Simulation summary

Q: What does r²SCAN give for Zr₄ZnC₂S (space group P6̄m2)?
A: The resistivity times mean free path along worst axis is 44.7 ×10⁻¹⁶ Ω m².